Ag2Pt (P-3m1) by HSEsol => computed bandgap 0.00 eV
ordered Cs1.5Rb0.5KBi (P3m1, trigonal) by PET-OMAD-S (machine-learned potential) => ΔH_f -0.39 eV per atom
gallium monoselenide, two-dimensional structure, 2L, θ = 180°, Se aligned over a deeper Se atom by PBEsol+D3(BJ) => ionization energy 5.25 eV
molybdenum tungsten boride (MoWB) (P4/mbm, tetragonal), 1/1 superlattice by r2SCAN => cell volume per atom 12.2 Å^3/atom
Co2CuPtNi2Si6 (Pm, monoclinic), 1/1 superlattice by MS2 (remark: doubtful: it includes the strain energy of another functional's geometry) => ΔH_f -0.16 eV per atom
CsRbH2Te2 (P21/m), 2 + 2 superlattice by r²SCAN+D3(BJ)-ATM => ΔH_f -0.66 eV per atom
Ag3Sn intermetallic (I4/mmm, tetragonal) by r2SCAN => N(E) within ~0.4 eV of E_F 0.278 states/eV per atom
ordered Mg0.25Cd0.25Zn0.5Se (Pmm2, orthorhombic) by HSE06 => cell volume per atom 25.3 Å^3/atom